Compound  Symmetry  Functional  Remark  Highest zone-center phonon frequency [cm-1]
CdCsFeH$_{6}$Rb  P3m1  PET-OMat-S (machine-learned potential)  without LO-TO splitting  1642